Computed values

| crystal | symmetry | case | theory | result | measured |
|---|---|---|---|---|---|
| SrRuPF | #129 | - | r2SCAN+rVV10 | density ρ 5.75 g/cm^3; ΔE vs. competing phases -21 meV atom⁻¹; cohesive energy 5.54 eV per atom; electronic DOS g(E_F) 0.21 per eV per atom | - |
| TaSeS | #160 | - | r2SCAN meta-GGA | density ρ 7.47 g/cm^3; ΔE vs. competing phases 13 meV atom⁻¹; cohesive energy 5.54 eV per atom; electronic DOS g(E_F) 0.54 per eV per atom | - |
| Hf2RuPdSn2 | #115 | - | r2SCAN meta-GGA | density ρ 10.49 g/cm^3; ΔE vs. competing phases 121 meV atom⁻¹; cohesive energy 5.50 eV per atom; electronic DOS g(E_F) 1.01 per eV per atom | - |
| PdZr3S6 | #148 | - | r2SCAN meta-GGA | density ρ 4.55 g/cm^3; cohesive energy 5.48 eV per atom; electronic DOS g(E_F) 0.125 per eV per atom | - |
| Ba2Sr2Ti3GeO12 | R-3m | - | r2SCAN meta-GGA | density ρ 5.89 g/cm^3; ΔE vs. competing phases 26 meV atom⁻¹; cohesive energy 6.16 eV per atom | - |
| CdSnSb2 | #115 | - | r2SCAN+rVV10 | density ρ 5.72 g/cm^3; ΔE vs. competing phases 18 meV atom⁻¹; cohesive energy 2.61 eV per atom; electronic DOS g(E_F) 0.06 per eV per atom | - |
| Ba2RuH4 | #139 | no spin | r2SCAN meta-GGA | density ρ 4.83 g/cm^3; cohesive energy 3.26 eV per atom; electronic DOS g(E_F) 0.234 per eV per atom | - |
| LaN2 | #71 | - | DFT (PBEsol) | density ρ 6.13 g/cm^3; electronic DOS g(E_F) 0.63 per eV per atom | - |
| BaSr3Pb3Si | Imm2 | - | r2SCAN meta-GGA | density ρ 6.13 g/cm^3; cohesive energy 3.22 eV per atom; electronic DOS g(E_F) 0.313 per eV per atom | - |
| KNb3O7 | Pmmm | - | DFT (PBEsol) | density ρ 5.37 g/cm^3; electronic DOS g(E_F) 0.18 per eV per atom | - |
| CsNi2Se3 | #166 | - | r2SCAN+rVV10 | density ρ 5.42 g/cm^3; ΔE vs. competing phases 7 meV atom⁻¹; cohesive energy 3.78 eV per atom | - |
| B3PS2 | #160 | - | r2SCAN+rVV10 | density ρ 2.71 g/cm^3; ΔE vs. competing phases 46 meV atom⁻¹; cohesive energy 5.21 eV per atom | - |
| LiLa2Mg3 | #194 | - | r2SCAN meta-GGA | density ρ 3.53 g/cm^3; ΔE vs. competing phases 36 meV atom⁻¹; cohesive energy 2.51 eV per atom; electronic DOS g(E_F) 0.95 per eV per atom | - |
| LaHgMo2O8 | #2 | - | r2SCAN meta-GGA | density ρ 4.95 g/cm^3; ΔE vs. competing phases 12 meV atom⁻¹; cohesive energy 5.53 eV per atom | - |
| Y7In3C2 | #65 | - | r2SCAN meta-GGA | density ρ 5.65 g/cm^3; ΔE vs. competing phases 44 meV atom⁻¹; cohesive energy 4.91 eV per atom; electronic DOS g(E_F) 0.60 per eV per atom | - |
| Hg3SbS4Cl | #160 | - | r2SCAN+rVV10 | density ρ 6.18 g/cm^3; ΔE vs. competing phases 55 meV atom⁻¹; cohesive energy 2.41 eV per atom | - |
| TlNi2S3 | #164 | - | r2SCAN meta-GGA | density ρ 5.99 g/cm^3; ΔE vs. competing phases -13 meV atom⁻¹; cohesive energy 3.86 eV per atom | - |
| C1b MgAgAs | - | - | r2SCAN+rVV10 | density ρ 5.61 g/cm^3; ΔE vs. competing phases 68 meV atom⁻¹; cohesive energy 3.05 eV per atom | - |
| LiCa2N | #164 | - | r2SCAN meta-GGA | density ρ 1.70 g/cm^3; cohesive energy 3.28 eV per atom; electronic DOS g(E_F) 0.344 per eV per atom | - |
| Ba2ZrSnO6 | #123 | - | r2SCAN meta-GGA | density ρ 6.66 g/cm^3; ΔE vs. competing phases 8 meV atom⁻¹; cohesive energy 6.05 eV per atom | - |
| YB3O6 | #5 | - | DFT (PBEsol) | density ρ 2.97 g/cm^3 | - |
| K2(NO3)I | #160 | - | r2SCAN meta-GGA | density ρ 2.56 g/cm^3; ΔE vs. competing phases 19 meV atom⁻¹; cohesive energy 3.53 eV per atom | - |
| beta-MoGe2 | - | - | DFT (PBEsol) | density ρ 9.00 g/cm^3; electronic DOS g(E_F) 0.21 per eV per atom | density 8.91 g/cm³ (β, MoSi2 type, calculated from X-ray cell) |
| Sc2Hf3Ti7N12 | #123 | - | r2SCAN meta-GGA | density ρ 7.53 g/cm^3; ΔE vs. competing phases 49 meV atom⁻¹; cohesive energy 6.84 eV per atom; electronic DOS g(E_F) 0.38 per eV per atom | - |
| AgIO3 | #62 | - | r2SCAN meta-GGA | density ρ 6.10 g/cm^3; ΔE vs. competing phases 21 meV atom⁻¹; cohesive energy 2.83 eV per atom | AgIO3 (orthorhombic, Pca21): density 5.89 g/cm³ |
| In4As2Se3 | P1 | - | r2SCAN meta-GGA | density ρ 5.34 g/cm^3; ΔE vs. competing phases 3 meV atom⁻¹; cohesive energy 3.10 eV per atom | - |
| SrCdO2 | #186 | - | r2SCAN meta-GGA | density ρ 5.68 g/cm^3; ΔE vs. competing phases 79 meV atom⁻¹; cohesive energy 4.18 eV per atom | - |
| Rb2PdH2 | Fdd2 | - | r2SCAN meta-GGA | density ρ 3.39 g/cm^3; cohesive energy 2.32 eV per atom | - |
| Ga2O3 | #194 | - | r2SCAN meta-GGA | density ρ 6.11 g/cm^3; cohesive energy 4.85 eV per atom | Ga2O3 (C2/m): cohesive energy 4.94 eV per atom (heats of formation); Ga2O3 (hexagonal): density 6440 kg/m³ |
| NdNi2As2 | #139 | - | r2SCAN meta-GGA | density ρ 8.23 g/cm^3; ΔE vs. competing phases 23 meV atom⁻¹; electronic DOS g(E_F) 0.37 per eV per atom | - |
| BaYAuTe3 | #63 | - | r2SCAN meta-GGA | density ρ 6.89 g/cm^3; ΔE vs. competing phases -4 meV atom⁻¹; cohesive energy 4.19 eV per atom | - |
| KBaP | #194 | - | r2SCAN+rVV10 | density ρ 3.72 g/cm^3; ΔE vs. competing phases -42 meV atom⁻¹; cohesive energy 3.14 eV per atom | - |